{"compound": "Sb₈Se₃", "space_group": "R-3m", "method": "r2SCAN+rVV10", "states at the Fermi level [per eV per atom]": 0.058}
{"compound": "Ca₅Sb₂", "space_group": "C2/c", "method": "r2SCAN+rVV10", "states at the Fermi level [per eV per atom]": 0.43}
{"compound": "La4PtSe2S", "space_group": "P2/m", "method": "r2SCAN+rVV10", "states at the Fermi level [per eV per atom]": 0.58}
{"compound": "In₃Rh₂Ba₂", "space_group": "C2/m", "method": "r2SCAN", "states at the Fermi level [per eV per atom]": 0.42}
{"compound": "Sr2Sn3", "space_group": "P4/mbm", "method": "r2SCAN", "states at the Fermi level [per eV per atom]": 0.47}
{"compound": "Chevrel-phase Mo₆LaSe₈", "method": "r2SCAN", "states at the Fermi level [per eV per atom]": 0.51}
{"compound": "V₃RhTe₈", "space_group": "C2/m", "method": "r2SCAN+rVV10", "states at the Fermi level [per eV per atom]": 0.37}
{"compound": "SnHf₂B", "space_group": "R-3m", "method": "r2SCAN", "states at the Fermi level [per eV per atom]": 0.24}
{"compound": "Sr2AgZn3Sn4", "space_group": "P-4m2", "method": "r2SCAN", "states at the Fermi level [per eV per atom]": 0.30}
{"compound": "RhFeS₄", "space_group": "P2₁/c", "method": "r2SCAN", "states at the Fermi level [per eV per atom]": 0.46}
{"compound": "Ru₂ThB₂", "space_group": "Fddd", "method": "r2SCAN", "states at the Fermi level [per eV per atom]": 0.28}
{"compound": "SrPtAl", "space_group": "Pnma", "method": "r2SCAN", "states at the Fermi level [per eV per atom]": 0.48}
{"compound": "Zn₃Sc", "space_group": "Fm-3m", "method": "r2SCAN", "states at the Fermi level [per eV per atom]": 0.29}
{"compound": "Ni₆Ce₆P₁₇", "space_group": "I-43m", "method": "r2SCAN", "states at the Fermi level [per eV per atom]": 0.42}
{"compound": "Y4Ir3Au", "space_group": "P4/mmm", "method": "r2SCAN", "states at the Fermi level [per eV per atom]": 0.50}
{"compound": "HgCaSi", "space_group": "Cmcm", "method": "r2SCAN", "states at the Fermi level [per eV per atom]": 0.32}
{"compound": "CuCaP", "space_group": "P-6m2", "method": "r2SCAN", "states at the Fermi level [per eV per atom]": 0.28}
{"compound": "Ti2Nb4Al3C3", "space_group": "C2/c", "method": "r2SCAN", "states at the Fermi level [per eV per atom]": 0.34}
{"compound": "Co₁₂Sc₂B₇", "space_group": "P-6", "method": "r2SCAN", "states at the Fermi level [per eV per atom]": 0.70}
{"compound": "Ga₂PdFe", "space_group": "P4/mmm", "method": "r2SCAN", "states at the Fermi level [per eV per atom]": 0.31}
{"compound": "In₂RuY₄", "space_group": "C2/m", "method": "r2SCAN", "states at the Fermi level [per eV per atom]": 0.79}
{"compound": "Fe₈Mo₃Nb", "space_group": "P3m1", "method": "r2SCAN", "states at the Fermi level [per eV per atom]": 0.60}
{"compound": "Pd₅IrZr₆", "space_group": "Immm", "method": "r2SCAN", "states at the Fermi level [per eV per atom]": 0.93}
{"compound": "RhMnAs", "space_group": "P-62m", "method": "r2SCAN", "states at the Fermi level [per eV per atom]": 0.54}
{"compound": "Ti3CoN", "space_group": "Cmcm", "method": "r2SCAN", "states at the Fermi level [per eV per atom]": 0.43}
{"compound": "CuHf₄Si", "space_group": "P4/mcc", "method": "r2SCAN", "states at the Fermi level [per eV per atom]": 1.06}
{"compound": "PtCa₂Ge₃", "space_group": "Cm", "method": "r2SCAN", "states at the Fermi level [per eV per atom]": 0.24}
{"compound": "CrMo₄Nb₃", "space_group": "P4/mmm", "method": "r2SCAN", "states at the Fermi level [per eV per atom]": 0.51}
{"compound": "FeNbGe", "space_group": "Amm2", "method": "r2SCAN", "states at the Fermi level [per eV per atom]": 0.52}
{"compound": "Bi₄Au₃AgBa₂", "space_group": "P-4m2", "method": "r2SCAN+rVV10", "states at the Fermi level [per eV per atom]": 0.36}
{"compound": "Bi₃Ni₂", "space_group": "R-3c", "method": "r2SCAN", "states at the Fermi level [per eV per atom]": 0.55}
{"compound": "KRhHfS3", "space_group": "P21/m", "method": "r2SCAN", "states at the Fermi level [per eV per atom]": 0.29}